Compound & Case & Functional & Remark & Result \\
\hline
amorphous In-Ga-Zn oxide (In:Ga:Zn = 1:3:6) & Ga atom (neighbours O at 1.85, 1.87 and 1.88 Å; H at 1.64 Å; nearest metal Zn at 3.07 Å; 1.64 Å from the defect) at an O vacancy holding one H (charge +1; as H on metal; the missing O was bonded to 1 Ga and 3 Zn; nearest metals Ga at 1.8 Å, Zn at 2.0 Å, Zn at 2.3 Å, Zn at 2.8 Å and Ga at 3.4 Å) & HSE06 on r2SCAN geometries & such values missed their lab check; a learned potential made the glass & ⁷¹Ga quadrupole coupling constant (C_Q) -12.6 MHz; EFG asymmetry parameter η 0.52 \\
non-crystalline In–Ga–Zn oxide with [In]:[Ga]:[Zn] = 3:1:1 & Ga atom (bonded to 4 O at 1.81 to 1.86 Å), defect-free, quenched sample 8 & r2SCAN with semicore states & such values missed their lab check; a learned potential made the glass; the sign means little, as η is near 1 & ⁷¹Ga quadrupole coupling constant (C_Q) 12.4 MHz \\
amorphous In-Ga-Zn oxide (In:Ga:Zn = 1:1:4) & Ga atom (bonded to 5 O at 1.88 to 2.10 Å), defect-free, quenched sample 6 & r2SCAN with semicore states & such values missed their lab check; a learned potential made the glass & ⁷¹Ga quadrupole coupling constant (C_Q) -8.0 MHz \\
non-crystalline In–Ga–Zn oxide with [In]:[Ga]:[Zn] = 1:3:2 & Ga atom (bonded to 5 O; 2.89 Å from the defect) at interstitial H (charge +1; as a hydroxyl; nearest metals Zn at 2.2 Å, Zn at 2.4 Å, In at 2.6 Å, Zn at 2.6 Å and Ga at 2.9 Å) & LAK on r2SCAN geometries & such values missed their lab check; a learned potential made the glass & ⁷¹Ga quadrupole coupling constant (C_Q) 32.4 MHz \\
Ga-Zn-O in the amorphous phase (Ga:Zn at. ratio 2:1) & Ga atom (bonded to 4 O; 2.53 Å from the defect) at an O vacancy (charge +2; the missing O was bonded to 3 Ga; nearest metals Ga at 2.5 Å, Ga at 3.3 Å, Zn at 3.3 Å, Zn at 3.4 Å and Ga at 3.5 Å) & HSE06 on r2SCAN geometries & such values missed their lab check; a learned potential made the glass; includes a lasting rearrangement of the glass & ⁷¹Ga quadrupole coupling constant (C_Q) 33.9 MHz \\
non-crystalline In–Ga–Zn oxide with [In]:[Ga]:[Zn] = 1:4:1 & Ga atom (bonded to 4 O; 3.30 Å from the defect) at interstitial H (charge -1; as a hydroxyl; nearest metals Ga at 2.4 Å, Zn at 2.4 Å, Ga at 2.5 Å, Ga at 2.5 Å and In at 2.8 Å) & LAK on r2SCAN geometries & such values missed their lab check; a learned potential made the glass; metals trap two of the electrons, and in HSE06 such forms are almost never as stable as charge +1 & ⁷¹Ga quadrupole coupling constant (C_Q) -12.5 MHz \\
amorphous InGaZnO4 & Ga atom (bonded to 4 O; 3.62 Å from the defect) at an O vacancy holding one H (charge -1; as H on metal; the missing O was bonded to 3 In and 1 Zn; nearest metals In at 1.7 Å, Zn at 1.7 Å, In at 2.1 Å, In at 2.5 Å and Ga at 3.6 Å) & HSE06 on r2SCAN geometries & such values missed their lab check; a learned potential made the glass; it may ionize in a larger cell; metals trap two of the electrons, and in HSE06 such forms are almost never as stable as charge +1 & ⁷¹Ga quadrupole coupling constant (C_Q) -14.3 MHz \\
In-Ga-O in the amorphous phase (In:Ga at. ratio 1:5) & Ga atom (bonded to 5 O at 1.88 to 1.95 Å), defect-free, quenched sample 8 & r2SCAN with semicore states & such values missed their lab check; a learned potential made the glass & ⁷¹Ga quadrupole coupling constant (C_Q) 19.9 MHz \\